C-type yttrium oxide, missing Y atom next to an interstitial H atom (v_Y–Hᵢ), charge -1, spin 1/2, on the Y site with 6 O at a mean 2.28 Å, about C1 symmetry, nucleus: Y with 6 O at 2.12 to 2.39 Å, 2.39 Å from the atom with the most spin; DFT-HSE06 (remark: this charge is never the stable one); net spin on the atom (in its Voronoi cell): -0.006 electrons; net s spin on the atom (in its PAW sphere): -0.001 electrons; net p spin on the atom (in its PAW sphere): -0.004 electrons; net d spin on the atom (in its PAW sphere): -0.007 electrons
ordered Hf₀.₅Zr₀.₅O₂ (Pc, #7), O-site N next to O-site N (N_O–N_O), polar orthorhombic phase, Hf and Zr in alternate (001) planes, charge +1, spin 1/2, on the O site with 1 Hf and 2 Zr at a mean 2.11 Å and the O site with 1 Hf and 2 Zr at a mean 2.11 Å, about C1 symmetry, nucleus: Hf with 6 O at 2.04 to 2.25 Å and 1 N at 2.34 Å, 3.18 Å from the atom with the most spin; DD-PBE0 on HSE06 geometries; net spin on the atom (in its Voronoi cell): 0.036 electrons
hafnium oxide (Pca2₁, #29), O-site N next to O-site N (N_O–N_O), charge -1, spin 1/2, on the O site with 3 Hf at a mean 2.10 Å and the O site with 4 Hf at a mean 2.18 Å, about C1 symmetry, nucleus: Hf with 2 N at 2.10 to 2.15 Å and 5 O at 2.12 to 2.21 Å, 2.1 Å from the atom with the most spin; r2SCAN on HSE06 geometries (remark: this charge is never the stable one; the electron may be partly the host's own); net spin on the atom (in its Voronoi cell): -0.013 electrons
monoclinic gallium oxide, Ga-site Ge next to Ga-site Zn (Ge_Ga–Zn_Ga), charge +1, spin 1/2, on the Ga site with 4 O at a mean 1.84 Å and the Ga site with 4 O at a mean 1.84 Å, about C1 symmetry, nucleus: Ga with 6 O at 1.93 to 2.07 Å, 2.03 Å from the atom with the most spin; r2SCAN on HSE06 geometries; net spin on the atom (in its Voronoi cell): -0.006 electrons